DFT results

Ga6Ir7Mn2Li5 (space group P-4m2) | DFT-PBE | net moment 0.00 μB/atom
calcium hexafluorotitanate (space group Fm-3m) | PBE0 | net moment 0.00 μB/atom
AuTaCl7 (space group P1) | r2SCAN+D4 | net moment 0.00 μB/atom
monoclinic yttrium oxyhydroxide | DFT-r2SCAN | net moment 0.00 μB/atom
lead(II) fluoride (space group Fm-3m) | DFT-PBE | net moment 0.00 μB/atom
TiCdI6 (space group R3) | r2SCAN+D4 | net moment 0.00 μB/atom
MoSi2N4 (space group R3m) | DFT-r2SCAN | net moment 0.00 μB/atom
CaLaAl2 (space group Amm2) | DFT-r2SCAN | net moment 0.00 μB/atom